Calculated properties

Q: What does r2SCAN+U give for Mn2ZrSnO6 (space group #146) (at 300 K)?
A: The frequency below which heat is carried (50%) is 65 cm-1 and the frequency below which heat is carried (90%) is 181 cm-1.

Q: What does r2SCAN+rVV10 give for LaHICl (space group #186) (at 300 K)?
A: The frequency below which heat is carried (50%) is 47 cm-1 and the frequency below which heat is carried (90%) is 114 cm-1.

Q: What does DFT-r2SCAN give for CsNbO3 (space group P21/c) (at 300 K)?
A: The frequency below which heat is carried (50%) is 45 cm-1 and the frequency below which heat is carried (90%) is 381 cm-1.

Q: What does DFT-r2SCAN give for MnFeGe (space group #164) (at 300 K)?
A: The frequency below which heat is carried (50%) is 76 cm-1 and the frequency below which heat is carried (90%) is 196 cm-1.

Q: What does DFT-r2SCAN give for aluminogermanate sodalite Na4Al3Ge3O12Br (at 300 K)?
A: The frequency below which heat is carried (50%) is 34 cm-1 and the frequency below which heat is carried (90%) is 109 cm-1.

Task: estimate the DFT-r2SCAN result for Cu2HgSnS4 (space group #31) (at 300 K).
Answer: frequency below which heat is carried (50%) 25 cm-1 and frequency below which heat is carried (90%) 88 cm-1

Task: estimate the DFT-r2SCAN result for Ta4AlC3 MAX phase (at 300 K).
Answer: frequency below which heat is carried (50%) 122 cm-1 and frequency below which heat is carried (90%) 166 cm-1

Task: estimate the DFT-r2SCAN result for SrMg2CrN4 (space group #31) (at 300 K).
Answer: frequency below which heat is carried (50%) 57 cm-1 and frequency below which heat is carried (90%) 216 cm-1

Q: What does DFT-r2SCAN give for Ca2ScSbO6 (space group #14) (at 300 K)?
A: The frequency below which heat is carried (50%) is 83 cm-1 and the frequency below which heat is carried (90%) is 202 cm-1.

Q: What does DFT-r2SCAN give for Cd2Si2As3P (space group #5) (at 600 K)?
A: The frequency below which heat is carried (50%) is 31 cm-1 and the frequency below which heat is carried (90%) is 74 cm-1.

Q: What does DFT-r2SCAN give for SrSiN2 (space group #14) (at 300 K)?
A: The frequency below which heat is carried (50%) is 95 cm-1 and the frequency below which heat is carried (90%) is 499 cm-1.

Q: What does DFT-r2SCAN give for SnP2N4 (space group #35) (at 300 K)?
A: The frequency below which heat is carried (50%) is 52 cm-1 and the frequency below which heat is carried (90%) is 140 cm-1.

Task: estimate the DFT-r2SCAN result for HgMoO4 (mercuric molybdate) (space group #15) (at 600 K).
Answer: frequency below which heat is carried (50%) 45 cm-1 and frequency below which heat is carried (90%) 463 cm-1

Task: estimate the r2SCAN+rVV10 result for GaAs (gallium monoarsenide) (space group #136) (at 600 K).
Answer: frequency below which heat is carried (50%) 56 cm-1 and frequency below which heat is carried (90%) 121 cm-1

Q: What does DFT-r2SCAN give for BaCaPb (space group #62) (at 600 K)?
A: The frequency below which heat is carried (50%) is 33 cm-1 and the frequency below which heat is carried (90%) is 55 cm-1.

Task: estimate the DFT-r2SCAN result for ZnRh2Se4 (space group #227) (at 300 K).
Answer: frequency below which heat is carried (50%) 46 cm-1 and frequency below which heat is carried (90%) 119 cm-1